Q: What does r²SCAN give for yttrium lead antimonide (YPb2Sb2) (R-3m)?
A: The total magnetic moment per atom is 0.00 Bohr magnetons per atom.

Q: What does r2SCAN+rVV10 give for ordered In0.5Al0.5Te (I-42d)?
A: The total magnetic moment per atom is 0.00 Bohr magnetons per atom.

Q: What does r²SCAN give for Ba2CeYTi2N6 (Cc) (remark: the magnetic order is undecided)?
A: The total magnetic moment per atom is 0.08 Bohr magnetons per atom.

Task: estimate the HSE06 result for HfSnN2 (R3m).
Answer: total magnetic moment per atom 0.00 Bohr magnetons per atom